Calculated properties

Ru(C6H6)(chd)/purge/NH3/purge cycle for thermal Ru ALD on Ru(0001), doses: 10 Pa for 2 s then 100 Pa for 10 s, with 5 s purges, chd: 1,3-cyclohexadiene
functional: a mean-field microkinetic model on rev-vdW-DF2 (worse than guessing on published processes)
remark: this model missed its lab check; the model has no sink for the precursor's carbon, so any that stays limits growth; unlimited, CVD-like growth from an endless supply of gas, with solid C favoured; not yet steady
net Ru atom uptake per ALD cycle at 100 °C: 3.7 atoms/nm²

thermal ALD of RuSi on Ru/Si-terminated CsCl-type RuSi(110) from Ru(Me-amd)2(CO)2, then Si2H6, doses: 10 Pa for 2 s then 100 Pa for 10 s, with 5 s purges, Me-amd: N,N'-dimethylacetamidinate
functional: a mean-field microkinetic model on rev-vdW-DF2 (worse than guessing on published processes)
remark: this model missed its lab check; growth from the precursor alone may be false; the model has no sink for the precursor's carbon, so any that stays limits growth; saturation is unsure, as dense layers rebuild the surface; no growth of RuSi, with solid Si3N4 favoured; that may be false, as this functional puts deposition too far uphill; not yet steady
net Ru atom uptake per ALD cycle at 300 °C: 0.020 atoms/nm²
net Si atom uptake per ALD cycle at 300 °C: 0.029 atoms/nm²